- AsSeCl, neutral Cl-site vacancy in a sheet, supercell of 36 atoms: LDA (remark: doubtful: the smearing may have much effect on the result) net spin moment of the cell 0.001 μB, largest spin moment on one atom 0.000 μB
- CsCu<sub>3</sub>O<sub>2</sub> (P-3m1), Zn substituting for Cu, on 1 of 18 sublattice sites: GGA-PBEsol net spin moment of the cell 1 μB, largest spin moment on one atom 0.156 μB
- Mg<sub>7</sub>ReC<sub>12</sub> (Cm), pair in the far arrangement: r2SCAN+D3(BJ) (remark: doubtful: the moment doesn't fit the electron count, so bands are partly filled on this k-mesh) net spin moment of the cell 1.333 μB, largest spin moment on one atom 0.427 μB
- Mg2CdSe3 (Cc), As substituting for Se (site 2 of 3), 1 in 18: GGA-PBEsol net spin moment of the cell 1 μB, largest spin moment on one atom 0.329 μB